crystal & system & method & remark & intensity-weighted mean harmonic frequency [cm^-1] \\
\hline
hydroxylated α-cristobalite SiO2(101) (single silanols, 4.9 OH/nm²) & band of the bend of CH bonded to two C and Ru (the 5th highest in wavenumber of 6 such; 2 modes per cell) at the reacting site before the step O-Ru(C5H5)(CO)2* + H2O → O-Ru(OH)(CO)2* + CpH (earlier: RuCpEt(CO)2 binds at O-H and loses Et as C2H6), 1.6 nm² cell & PBEsol & such values missed their lab check in r2SCAN+rVV10 & 920 \\